Simulation summary

non-crystalline InGaZnO4, O atom (neighbours Ga at 1.90 Å (which has 4 O), In at 2.13 Å (5 O), In at 2.14 Å (5 O); 2.67 Å from the defect) at an O vacancy (charge 0; the missing O was bonded to 1 In, 1 Ga and 1 Zn; nearest metals In at 1.8 Å, Zn at 1.9 Å, Ga at 2.3 Å, In at 2.9 Å and In at 3.5 Å); LAK on r2SCAN geometries (remark: such values missed their lab check; a learned potential made the glass); nuclear quadrupole coupling constant C_Q of ¹⁷O: 3.21 MHz; ηQ: 0.65